PBEsol on HSE06 geometries predicts that the Hf-vacancy pair (Hf_Al–V_Al) in theta-Al2O3 (C2/m, monoclinic) (charge -1, spin 1/2, on the Al site with 4 O at a mean 1.77 Å and the Al site with 6 O at a mean 1.93 Å, about Cs symmetry, nucleus: Al with 6 O at 1.84 to 1.97 Å, part of the defect, 3.48 Å from the atom with the most spin) has a quadrupole coupling eQVzz/h of ²⁷Al of 3.78 MHz and a net spin on the atom (in its Voronoi cell) of 0.000 electrons.